Computed values

sodium iodide NaI (Fm-3m, cubic) | GLLB-SC | reciprocal of the direction-averaged inverse hole effective mass: 0.896 m_e
KMgSb (P4/nmm), -4.5% biaxial strain in the (001) plane | rSCAN (remark: doubtful) | reciprocal of the direction-averaged inverse hole effective mass: 0.500 m_e
Sb2AsClI2 (Pmc21) | LDA | reciprocal of the direction-averaged inverse hole effective mass: 0.877 m_e
potassium lanthanum tin oxide KLaSn2O6 (P4/mmm, tetragonal), uniaxially strained by -2% along [001] | PBE+D3(BJ) (remark: doubtful) | reciprocal of the direction-averaged inverse hole effective mass: 1.899 m_e
magnesium indium aluminum oxide MgInAlO4 (R3m, rhombohedral) | PBE | reciprocal of the direction-averaged inverse hole effective mass: 2.597 m_e
cadmium telluride CdTe, uniaxially strained by -2.4% along [110] | revPBE | reciprocal of the direction-averaged inverse hole effective mass: 0.166 m_e [experiment: unstrained CdTe (zincblende, F-43m): hole mass 0.63 m_e (300 K)]
indium gallium aluminum phosphide InGaAl2P4 (P3m1, trigonal) | PBEsol | reciprocal of the direction-averaged inverse hole effective mass: 0.321 m_e
tetragonal ZrO2, uniaxially strained by +3.6% along [110], zero transverse strain | PBEsol (remark: doubtful) | reciprocal of the direction-averaged inverse hole effective mass: 1.349 m_e
aluminum gallium nitride Al3GaN4 (P3m1, trigonal), at 4.5 gigapascals | PBE | reciprocal of the direction-averaged inverse hole effective mass: 0.786 m_e
titanium ruthenium oxide TiRuO3 (R-3, rhombohedral) | revTPSS (remark: doubtful: the gap is so narrow that the bands may be inverted) | reciprocal of the direction-averaged inverse hole effective mass: 2.709 m_e
tin strontium titanium oxide SnSrTi2O6 (Amm2, orthorhombic) | mBJ (remark: doubtful) | reciprocal of the direction-averaged inverse hole effective mass: 1.426 m_e
calcium strontium hafnium oxide CaSrHf2O6 (P4/mmm, tetragonal) | PBEsol (remark: doubtful) | reciprocal of the direction-averaged inverse hole effective mass: 1.222 m_e
trigonal Te (P3121, trigonal), biaxially strained by -1.5% in the (10-10) plane | PBE (remark: doubtful: the gap is so narrow that the bands may be inverted) | reciprocal of the direction-averaged inverse hole effective mass: 0.152 m_e [experiment: unstrained Te (P3121): hole mass 0.19 m_e]
magnesium yttrium lutetium oxide MgYLuO4 (I4mm, tetragonal) | PBE (remark: doubtful) | reciprocal of the direction-averaged inverse hole effective mass: 1.399 m_e
CdSnBr4 (C2/m) | LDA | reciprocal of the direction-averaged inverse hole effective mass: 1.030 m_e | G_H: 9.71 GPa | Hill-averaged Young's modulus: 25.45 GPa
HfZrSiO6 (P3m1, trigonal) | PBEsol+U (remark: doubtful) | reciprocal of the direction-averaged inverse hole effective mass: 1.347 m_e
hexagonal MoTe2, at 1 gigapascals | rev-vdW-DF2 | reciprocal of the direction-averaged inverse hole effective mass: 1.464 m_e
magnesium cadmium tin oxide Mg2CdSnO4 (P4mm, tetragonal) | LDA (remark: doubtful: the gap is so narrow that the bands may be inverted) | reciprocal of the direction-averaged inverse hole effective mass: 1.405 m_e
Sn3GeSe4 (Imma, orthorhombic) | mBJ | reciprocal of the direction-averaged inverse hole effective mass: 0.163 m_e
scandium indium oxide ScIn3O6 (R-3, rhombohedral) | WC (remark: doubtful) | reciprocal of the direction-averaged inverse hole effective mass: 2.364 m_e
lanthanum yttrium scandium oxide LaYSc2O6 (P4/mmm, tetragonal) | PBEsol (remark: doubtful) | reciprocal of the direction-averaged inverse hole effective mass: 0.701 m_e
sodium silver aluminum sulfide NaAgAl2S4 (C2/m, monoclinic), at 1 gigapascals | PBE (remark: doubtful) | reciprocal of the direction-averaged inverse hole effective mass: 0.655 m_e
yttrium scandium aluminum nitride YScAl2N4 (Pmm2, orthorhombic), biaxially strained by -2% in the (001) plane | LDA | reciprocal of the direction-averaged inverse hole effective mass: 0.425 m_e
Ge3Si3N8 (Pm), +1% biaxial strain in the (010) plane | PBE+D3 (remark: doubtful) | reciprocal of the direction-averaged inverse hole effective mass: 1.179 m_e